Simulation summary

Al(N(CH3)2)3 adsorbed on Al/Sc-terminated Al3Sc(111) precovered with 3.4 N(CH3)2 per nm², 2.03 nm² of surface per periodic cell by rev-vdW-DF2 → Al-N bond length within the adsorbate 1.79 Å, C-N bond length within the adsorbate 1.45 Å